Pd$_2$Al (001) surface (Pnma, No. 62), t$_{film}$ = 3.9 Å by LDA (remark: doubtful) => density of states within about 0.2 eV of the Fermi level 0.516 states/eV per atom
LaY4P5 (Immm) by r2SCAN+SOC => density of states within about 0.2 eV of the Fermi level 0.065 states/eV per atom
MgPt$_2$In, (100) thin film, ~8 Å thick ({110} of the parent tetragonal lattice), outermost In replaced by Al by HSE06 => density of states within about 0.2 eV of the Fermi level 0.298 states/eV per atom
Ta$_5$Rh$_4$Pd (P4/mmm, No. 123) by HSE03 => density of states within about 0.2 eV of the Fermi level 0.661 states/eV per atom
Co$_3$PdNi$_2$ (101) surface (P4/mmm, No. 123), t$_{film}$ = 4.9 Å by HISS => density of states within about 0.2 eV of the Fermi level 0.231 states/eV per atom, spin polarisation near the Fermi level -1.65 %, largest spin moment on one atom 2.386 μB
LaSc$_2$Ni (P4/mmm, No. 123) by r²SCAN => density of states within about 0.2 eV of the Fermi level 1.106 states/eV per atom, mean Fermi velocity 3.300 10⁵ m/s
LaNi$_2$BiAs (100) surface (P4/nmm, No. 129), t$_{film}$ = 8.8 Å by HSE06 (remark: doubtful: the cells may differ in a second way, such as a distortion that only some of them made, so their differences needn't come from the stated change) => density of states within about 0.2 eV of the Fermi level 0.449 states/eV per atom
Ti$_3$MoGa$_2$ (110) surface (P4/mmm, No. 123), t$_{film}$ = 4.5 Å by r²SCAN => density of states within about 0.2 eV of the Fermi level 1.244 states/eV per atom
TiPdNiAl (110) surface (F$\bar{4}$3m, No. 216), t$_{film}$ = 12.8 Å by GGA-PBEsol => density of states within about 0.2 eV of the Fermi level 0.763 states/eV per atom
HfTiMoNi (F$\bar{4}$3m, No. 216) by mBEEF => density of states within about 0.2 eV of the Fermi level 0.483 states/eV per atom, mean Fermi velocity 3.309 10⁵ m/s
Y3Rh2PdIn3 (P-62m), (10-10) surface, 12.9 Å film by rev-vdW-DF2 => density of states within about 0.2 eV of the Fermi level 0.731 states/eV per atom
ThPt$_2$ (I4/mmm, No. 139) by HLE17 => density of states within about 0.2 eV of the Fermi level 0.366 states/eV per atom
YScIr (10$\bar{1}$0) surface (P$\bar{6}$2m, No. 189), t$_{film}$ = 6.1 Å by HSE06 => density of states within about 0.2 eV of the Fermi level 0.911 states/eV per atom
TiPd2 (I4/mmm), (001) surface, 12.9 Å film by BEEF-vdW => density of states within about 0.2 eV of the Fermi level 0.909 states/eV per atom
MgSn$_2$ (C2/m, No. 12) by r2SCAN-L => density of states within about 0.2 eV of the Fermi level 0.432 states/eV per atom
SrRuPb$_2$O$_6$ (001) surface (P2$_1$/c, No. 14), t$_{film}$ = 8.3 Å by GGA-PBEsol => density of states within about 0.2 eV of the Fermi level 0.347 states/eV per atom, spin polarisation near the Fermi level -13.03 %, largest spin moment on one atom 0.292 μB
ScAuSi (11$\bar{2}$0) surface (P$\bar{6}$m2, No. 187), t$_{film}$ = 8.4 Å by r²SCAN => density of states within about 0.2 eV of the Fermi level 0.500 states/eV per atom
Au$_2$Cu$_8$Ge (100) surface (C2/m, No. 12), t$_{film}$ = 12.6 Å by MS-B86bl => density of states within about 0.2 eV of the Fermi level 0.350 states/eV per atom
RhNi2Te6 (P-31m) by r2SCAN+rVV10 => density of states within about 0.2 eV of the Fermi level 0.381 states/eV per atom
Ba$_2$LaRhO$_6$ (110) surface (Fm$\bar{3}$m, No. 225), t$_{film}$ = 12.0 Å by r2SCAN+D3(BJ) => density of states within about 0.2 eV of the Fermi level 0.291 states/eV per atom, spin polarisation near the Fermi level -99.94 %, largest spin moment on one atom 1.080 μB
D023 ZrAl3 (I4/mmm), (100) surface, 6.0 Å film by LDA => density of states within about 0.2 eV of the Fermi level 0.715 states/eV per atom
Sr$_2$CuSi (R3m, No. 160) by r2SCAN+SOC => density of states within about 0.2 eV of the Fermi level 0.631 states/eV per atom, mean Fermi velocity 3.649 10⁵ m/s
FeCo$_3$Ni$_2$ (100) surface (C2/m, No. 12), t$_{film}$ = 10.4 Å by GGA-PBEsol => density of states within about 0.2 eV of the Fermi level 1.131 states/eV per atom, spin polarisation near the Fermi level -69.17 %, largest spin moment on one atom 2.551 μB
VNbO$_4$ (001) surface (C2/m, No. 12), t$_{film}$ = 6.2 Å by GGA-PBEsol => density of states within about 0.2 eV of the Fermi level 0.589 states/eV per atom, spin polarisation near the Fermi level 96.71 %, largest spin moment on one atom 1.407 μB